Simulation summary

amorphous InGaZnO4 of low density (5.53 g/cm³), O atom (bonded to 1 Ga and 3 Zn at 1.84 to 2.21 Å), defect-free, quenched sample 5 by HSE06 on r²SCAN geometries (remark: such values missed their lab check; a learned potential made the glass) => ¹⁷O NMR quadrupolar coupling parameter C_Q -4.63 MHz